According to r2SCAN meta-GGA, PtGe₁₃Si₁₇P (Pm) has a per-atom electron population of the occupied Pt(5d) states of 9.0, an occupied Pt 5d band center relative to the Fermi level of -4.06 eV, a per-atom electron population of the occupied Ge(4s) states of 1.3, an occupied Ge 4s band center relative to the Fermi level of -9.49 eV, a per-atom electron population of the occupied Ge(4p) states of 2.7 and an occupied Ge 4p band center relative to the Fermi level of -3.91 eV. At the r2SCAN meta-GGA level, GaTi₂C (R3m) shows a per-atom electron population of the occupied Ti(3d) states of 2.8, an occupied Ti 3d band center relative to the Fermi level of -2.27 eV, a per-atom electron population of the occupied Ga(4s) states of 1.2, an occupied Ga 4s band center relative to the Fermi level of -5.84 eV, a per-atom electron population of the occupied Ga(4p) states of 2.3 and an occupied Ga 4p band center relative to the Fermi level of -2.53 eV. According to r2SCAN meta-GGA, PdSiP (C2/m) has a per-atom electron population of the occupied Pd(4d) states of 9.3, an occupied Pd 4d band center relative to the Fermi level of -3.33 eV, a per-atom electron population of the occupied Si(3p) states of 2.5, a per-atom electron population of the occupied P(3p) states of 3.7 and an occupied P 3p band center relative to the Fermi level of -4.47 eV. According to r2SCAN+U, RuCuO₄ (Pnc2) has a per-atom electron population of the occupied Cu(3d) states of 9.1, an occupied Cu 3d band center relative to the Fermi level of -4.36 eV, a per-atom electron population of the occupied Ru(4d) states of 5.5, an occupied Ru 4d band center relative to the Fermi level of -4.82 eV, a per-atom electron population of the occupied O(2p) states of 4.8 and an occupied O 2p band center relative to the Fermi level of -4.05 eV. At the r2SCAN+U level, Cu3Mn4ThO12 (Im-3) shows a per-atom electron population of the occupied Cu(3d) states of 9.2, an occupied Cu 3d band center relative to the Fermi level of -4.19 eV, a per-atom electron population of the occupied Mn(3d) states of 4.8, an occupied Mn 3d band center relative to the Fermi level of -4.73 eV, a per-atom electron population of the occupied Th(6d) states of 1.4 and an occupied Th 6d band center relative to the Fermi level of -4.75 eV. According to r2SCAN meta-GGA, Pr2Ta3O8Se2 (Pnnm) has a per-atom electron population of the occupied Pr(5d) states of 1.2, a praseodymium 5d band centre (filled states only, valence band top at zero) of -4.90 eV, a per-atom electron population of the occupied Ta(5d) states of 2.6, a tantalum 5d band centre (filled states only, valence band top at zero) of -5.46 eV, a per-atom electron population of the occupied O(2p) states of 4.9 and an oxygen 2p band centre (filled states only, valence band top at zero) of -5.15 eV. At the r2SCAN+rVV10 level, La2MgN2I2 (I4/mmm) shows a per-atom electron population of the occupied La(5d) states of 1.5, a lanthanum 5d band centre (filled states only, valence band top at zero) of -2.93 eV, a per-atom electron population of the occupied La(4f) states of 0.2, a lanthanum 4f band centre (filled states only, valence band top at zero) of -1.93 eV, a per-atom electron population of the occupied N(2p) states of 4.3 and a nitrogen 2p band centre (filled states only, valence band top at zero) of -1.95 eV. According to r2SCAN meta-GGA, Pd₈SbP₂ (C2/m) has a per-atom electron population of the occupied Pd(4d) states of 9.2, an occupied Pd 4d band center relative to the Fermi level of -3.27 eV, a per-atom electron population of the occupied Sb(5s) states of 1.6, an occupied Sb 5s band center relative to the Fermi level of -10.36 eV, a per-atom electron population of the occupied Sb(5p) states of 3.3 and an occupied Sb 5p band center relative to the Fermi level of -4.38 eV. According to r2SCAN meta-GGA, Rb2TiHF7 (P21/m) has a per-atom electron population of the occupied F(2p) states of 5.6 and a fluorine 2p band centre (filled states only, valence band top at zero) of -1.15 eV. At the r2SCAN meta-GGA level, Al₃K₂CsF₁₂ (R3̄m) shows a per-atom electron population of the occupied F(2p) states of 5.7 and a fluorine 2p band centre (filled states only, valence band top at zero) of -1.92 eV. According to r2SCAN meta-GGA, Ca3IrZn2 (Pnma) has a per-atom electron population of the occupied Ir(5d) states of 8.8, an occupied Ir 5d band center relative to the Fermi level of -2.30 eV, a per-atom electron population of the occupied Zn(3d) states of 10 and an occupied Zn 3d band center relative to the Fermi level of -7.36 eV. At the r2SCAN meta-GGA level, Mg2AgAu (P4/mmm) shows a per-atom electron population of the occupied Ag(4d) states of 9.9, an occupied Ag 4d band center relative to the Fermi level of -5.35 eV, a per-atom electron population of the occupied Au(5d) states of 9.8 and an occupied Au 5d band center relative to the Fermi level of -5.09 eV.